Simulation summary

amorphous InGaZnO4 quenched at 3 K/ps, O atom (bonded to 2 In, 1 Ga and 1 Zn; 3.19 Å from the defect) at interstitial H (charge +1; as a hydroxyl; nearest metals Ga at 2.3 Å, Ga at 2.4 Å, In at 2.6 Å, Ga at 3.0 Å and Ga at 3.0 Å) by HSE06 on r²SCAN geometries (remark: such values missed their lab check; a learned potential made the glass) => oxygen-17 quadrupolar coupling C_Q 3.10 MHz
a-SiO2 (4.1 OH/nm²), reaction [C2H3O2]* + Hf(NO3)4 → NO3* + [C2H3O2]Hf(NO3)3 at a full inhibitor layer of acetic acid (bound by AcOH + OH* → C2H3O2* + H2O; 3.4 per nm²), less one molecule per cell,, lateral cell area 1.45 nm², under 10 Pa of gas by transition-state theory on r²SCAN+rVV10 (remark: not checked against measurements; one patch of a glass that a learned potential made; the slab has a lower form; with estimated vibrations) => log10 of the net rate per site in s⁻¹ at 150 °C, ignoring competing reactions -11.5, log10 of the net rate per site in s⁻¹ at 250 °C, ignoring competing reactions -8.5, log10 of the net rate per site in s⁻¹ at 350 °C, ignoring competing reactions -7.6